compound  space group  system  method  result
MoWSi$_4$  P4/nmm  -  r²SCAN  a 3.209 Å; c 15.62 Å; mass density 8.095 g/cm3; mean NN distance 2.586 Å; minimum distance from Mo to its nearest neighbors 2.607 Å; largest Mo–ligand distance in the first coordination shell 2.620 Å
La4PtO8  Cmmm  -  HSE  a 5.508 Å; unit cell dimension b 12.62 Å; c 5.385 Å; mass density 7.799 g/cm3; mean NN distance 2.126 Å; minimum distance from O to its nearest neighbors 1.959 Å
LaAlSiO  P6$_3$mc  at 2.5 GPa  HSE  a 4.085 Å; c 10.60 Å; mass density 4.552 g/cm3; mean NN distance 2.137 Å; minimum distance from Al to its nearest neighbors 1.814 Å; largest Al–ligand distance in the first coordination shell 1.814 Å
In$_2$BSbAs$_2$  Imm2  -  r²SCAN  a 4.038 Å; unit cell dimension b 4.072 Å; c 18.22 Å; mass density 5.676 g/cm3; mean NN distance 2.460 Å; minimum distance from As to its nearest neighbors 2.300 Å